DFT results

formula  space group  system  method  mean outward NN displacement Δr around the defect [Å]  max. displacement of host atoms [Å]
Pb4 S7 Sn3  Cm  neutral Pb vacancy ($\mathrm{V_{Pb}}$) (site 3 of 4), 42-site supercell  r2SCAN  0.103  0.358
Cu2 In1  Cmcm  neutral Cu antisite on the In site ($\mathrm{Cu_{In}}$), 36-site supercell  r2SCAN  -0.085  0.350
As2 Ti6 Zn1  P31m  neutral Ti antisite on the Zn site ($\mathrm{Ti_{Zn}}$), 54-site supercell  r2SCAN  0.012  0.045
Li2 Mn1 Sc1 Se4  P2/m  neutral Se vacancy ($\mathrm{V_{Se}}$) (next to 3 Li, 2 Mn and 1 Sc), 32-site supercell  r2SCAN  0.240  0.345
Mg1 Pd2 Zn1  I4/mmm  neutral Mg antisite on the Zn site ($\mathrm{Mg_{Zn}}$), 32-site supercell  r2SCAN  0.029  0.030
Nb2W3MoC6  Pmm2  neutral W vacancy (site 3 of 3), 48-atom cell  r2SCAN  0.130  0.149
Ir1 Ta1 Zn2  I-4m2  neutral Ta antisite on the Ir site ($\mathrm{Ta_{Ir}}$), 32-site supercell  r2SCAN  0.018  0.127
Al3 Mo2 Zn9  P-3m1  neutral Al antisite on the Zn site ($\mathrm{Al_{Zn}}$) (next to 2 Al, 2 Mo and 6 Zn), 42-site supercell  r2SCAN  0.015  0.048
Ge6 Sn1  P-1  neutral Ge antisite on the Sn site ($\mathrm{Ge_{Sn}}$), 28-site supercell  PBEsol  -0.130  0.139
Cr1 Nb2 Pt9  P4/mmm  neutral Pt vacancy ($\mathrm{V_{Pt}}$) (site 2 of 4), 24-site supercell  r2SCAN  -0.039  0.066
Ca1 Co4 La1  F-43m  neutral La vacancy ($\mathrm{V_{La}}$), 24-site supercell  r2SCAN  -0.094  0.561
Ge1 Ir1 V6  Pm-3  neutral vanadium antisite on the Ge site, 32-site supercell  r2SCAN  -0.017  0.020